DFT results

* AgFeS2O8 in #12: DFT (PBEsol) net spin moment 0.42 Bohr magnetons per atom
* In2NP in R3m: DFT (PBEsol) near-Fermi-level density of states (DOS, window half-width ≈ 0.2 eV) 0.127 states/eV per atom
* MnFe2Pd4Ni5 in #25, -2% biaxial strain in the (001) plane: DFT (PBEsol) near-Fermi-level density of states (DOS, window half-width ≈ 0.4 eV) 0.835 states/eV per atom, spin polarisation near the Fermi level -39.34 %, largest atomic spin magnetic moment 3.388 Bohr magnetons, E_strain 8.593 meV/atom, mean in-plane normal stress in the tension-positive convention -5.969 GPa
* B2 RhAl in Pm-3m: DFT (PBEsol) elastic stiffness constant C44 120.3 GPa, Poisson's ratio from the Hill-averaged bulk and shear moduli 0.298, v_L (polycrystal) 6.461 km s⁻¹, aggregate shear-wave velocity V_S 3.465 km s⁻¹, θ_D^el 486.7 K
* CaCl2-type CaBr2 in Pnnm, +2.4% biaxial strain in the (100) plane, other dimensions held: DFT (PBEsol) m_e* 0.47 mₑ
* In2GaTl2Sb5 in #44: MACE-MPA-0 (machine-learned potential) cell volume per atom 35.5 Å^3/atom
* AgP2BiS6, ultrathin sheet, on the lattice of AgP2BiSe6: DFT (r2SCAN) (remark: doubtful: a control may not isolate what it is meant to, or may not be quite as described) conduction band minimum below the vacuum level 4.36 eV
* Sc2GaAlO6 in #8, +1.5% uniaxial strain along [100]: B3LYP calculated smallest valence-to-conduction band gap at the same k-point 4.936 eV
* CdZn2Se3 in P3m1: DFT (r2SCAN) bulk modulus B_0 60 GPa
* BaSrW2O6 in Fm-3m: DFT (PBEsol) near-Fermi-level density of states (DOS, window half-width ≈ 0.2 eV) 0.312 states/eV per atom
* LiMg2Mn3O8 in R3m, -1.2% biaxial strain in the (0001) plane: DFT (PBEsol) strain perpendicular to the (0001) plane 0.837 %
* CoNi3Si2 in #26: DFT (r2SCAN) calculated band-gap energy 0.00 eV
* tetragonal PbTiO3 in P4mm: DFT (PBEsol) (remark: doubtful) static relative permittivity 77.6; vs experiment: static permittivity 200 (tetragonal perovskite, 298 K)
* TaOBrI, sheet: hybrid DFT (HSE06) calculated band-gap energy 1.89 eV
* SnSSe in P21/m: r2SCAN+D3(BJ) cell volume per atom 24.7 Å^3/atom
* Ta5SbAs3 in #8, -1% biaxial strain in the (001) plane: DFT (PBEsol) cell volume per atom 18.3 Å^3/atom